First-principles data

We ran rev-vdW-DF2 on the reaction CH2N(CH2)NH2* → CH2NCH2* + NH2* on Ir(111) (remark: this method missed its lab check) and found that its forward barrier E_a,fwd, referenced to the adsorbed reactant is 1.18 eV. When Ti(CH₃)Cl₂ on Al-terminated γ-TiAl(110) is calculated with rev-vdW-DF2, the shortest Ti-Ti bond length at the adsorbate/surface interface is 2.64 Å, the shortest adsorbate-to-substrate Ti–Al bond distance is 2.73 Å, the shortest adsorbate-to-substrate C–Al bond distance is 2.17 Å, the shortest adsorbate-to-substrate Cl–Al bond distance is 2.38 Å, the Ti-C bond length of the adsorbed species is 2.27 Å and the length of the longest C-H bond within the adsorbed species is 1.12 Å. When gaseous IrCp(PH3)⁻ (doublet, anion of: (cyclopentadienyl)(phosphine)iridium) is calculated with ωB97X-D3(BJ), the length of the shortest bond between central Ir and ligand C is 2.284 Å, the largest Ir–C separation between centre and ligand is 2.325 Å, the r(Ir-P) is 2.131 Å and the Cg–Ir–P angle (Cg = Cp ring centroid) is 154 °. When Si₅H₁₂ adsorbed on the bare (111) facet of Cu (coverage 1.14 × 10¹⁴ cm⁻², molecular state) is calculated with r2SCAN+rVV10 (remark: partly dissociated, with a bond stretched by over 18%; at best metastable, as a reacted form is lower in r2SCAN+rVV10), the shortest Si(adsorbate)-Cu(surface) bond length is 2.30 Å, the shortest H(adsorbate)-Cu(surface) bond length is 1.64 Å, the maximum change in Si–Si bond length upon adsorption is 0.426 Å and the largest Δd(Si-H) on adsorption is 0.172 Å. We ran HSE on interstitial H near the interface of Al2O3 on Si(001) (0.2 Å into the Si from interface 2, the lower (001) face of Si against Al2O3, bonded to 1 O at charge +1, bonded to 1 Si at charge -1) (remark: one site in one model; one charge is only metastable; not converged with the cell's size; its depth differs with its charge; this method missed its lab check) and found that its Fermi energy relative to the Si VBM at which charge states +1 and 0 are equally stable is 1.16 eV, its thermodynamic transition level (+1/0), energy below the conduction band minimum of Si is -0.04 eV, its trap energy E_T − E_V for the +1/0 transition, with respect to the a-Al₂O₃ valence band is 4.59 eV and its conduction band minimum of amorphous Al₂O₃ minus the (+1/0) charge transition level is 0.85 eV. When solid Zn(C14H28N3OS)2 (C14H28N3OS has SMILES CC(C)N(C(=O)N=C([S-])N(C(C)C)C(C)C)C(C)C) (crystal of discrete molecules, P21, 2 f.u. per primitive cell) is calculated with PBE0-D4//rev-vdW-DF2 (remark: the same calculation in rev-vdW-DF2 missed its lab check on differences between like compounds; melting and decomposition are ignored; this method overstates metal-organics' vapor pressures, on average over tenfold; a very soft mode may overstate the entropy and pressure), the log₁₀[p_vap(25 °C)/Pa] is -5.5, the log₁₀[p_vap(200 °C)/Pa] is 4.1, the log₁₀[p_vap(250 °C)/Pa] is 5.6, the log₁₀[p_vap(300 °C)/Pa] is 6.8 and the sublimation temperature at 1 Torr vapor pressure is 422 K. When the RuAl(110)/TiN(111)/RuAl(110) sandwich with CsCl-type RuAl and 11 atomic planes of N-terminated rock-salt TiN (lowest layer named first, shared in-plane supercell holding 6:10:6 surface cells, peak strain 1.6%, angle between close-packed rows across the lower interface 19°, across the upper 19°) is calculated with LAK + Landauer transport (remark: the same calculation in r2SCAN missed its lab check on sharp joins of pure metals; an idealized interface), the area-specific resistance is 2.64 fΩ m², the R̄ is 78.3 % and the Landauer conductance per unit cross-sectional area is 0.2962 ×10¹⁵ S/m². When the Σ53 (6-41)[11-2] symmetric tilt grain boundary in CsCl-type IrAl is calculated with GGA-PBEsol (remark: not checked against measurements), the excess energy of the grain boundary per unit area is 1.579 J m⁻². We ran r2SCAN on r2SCAN+rVV10 geometries on a surface O atom (bonded to Si, and to Zr of the adsorbate; 0.4 Å below the adsorbate-free surface's top heavy atom) beside the adsorbed product of the step Zr-O-H* + HfCl4 → Zr-O-HfCl3* + HCl (earlier: ZrCl4 binds at O-H and loses Cl as HCl, then H2O replaces the grafted group's Cl with OH, releasing HCl (three times)) on α-cristobalite SiO₂ (101) with silanol number α_OH = 4.9 nm⁻² (single silanols) (coverage = 0.61/nm2) (remark: the product may have lower forms) and found that its initial-state Bader charge of O (no core hole) is -1.44 e and its net Bader charge of the core-ionized oxygen atom, core-hole charge included is -0.83 e. When a free-standing (110) film of 4 cation layers cut from α-PbO2-type (Pbcn) TiO2 (indexed on a 4.5 × 5.5 × 4.9 Å cell, bare) is calculated with one-shot HSE06 on r2SCAN+rVV10 orbitals and geometries (remark: not checked against measurements; the k-mesh can miss a band edge), the mean ionization potential (IP) of the top and bottom surfaces is 8.22 eV. When the reaction [C5H9O2]* + Ru(tmm)(CO)3 → [C5H9O2]Ru(tmm)(CO)2* + CO (Ru(tmm)(CO)3 = tricarbonyl(trimethylenemethane)ruthenium) at a full inhibitor layer of pivalic acid (bound by tBuCOOH + NH2* → C5H9O2* + NH3; 3.4 per nm²), less one molecule per cell, on amorphous Si3N4 with 4.3 NH2 and 4.3 NH per nm² (1.16 nm² cell, gas at 10 Pa) is calculated with transition-state theory on ωB97M-V//r2SCAN+rVV10 (remark: not checked against measurements; its edge-sharing tetrahedra may be unusually reactive; one patch of a glass that a learned potential made; the slab has a lower form; with estimated vibrations), the log10 of the net rate per site in s⁻¹ at 150 °C, ignoring competing reactions is -11.6, the log10 of the net rate per site in s⁻¹ at 250 °C, ignoring competing reactions is -9.5 and the log10 of the net rate per site in s⁻¹ at 350 °C, ignoring competing reactions is -8.0. We ran ωB97M-V//ωB97X-D3(BJ) on the gas-phase dissociation GaF2(OH)⁺ → GaF(OH)⁺ + F (remark: not checked against measurements) and found that its fragmentation energy at 0 K is 1.80 eV.